With r²SCAN+rVV10, we obtain for HfCl4 adsorbed on a full inhibitor layer of 3-hexyne (bound by hexyne → C6H9* + ½ H2; 3.0 per nm²), less one molecule per cell, on clean Pt(111) surface (surface cell area 1.67 nm²) a shortest distance from the molecule's Cl to the surface's Pt of 2.45 angstrom, a shortest distance from the molecule's Hf to the surface's Pt of 2.67 angstrom, a h(Hf) of the precursor above the uppermost heavy atom of the unperturbed layer of -1.6 angstrom and a Bader charge of the adsorbate of -0.08 e.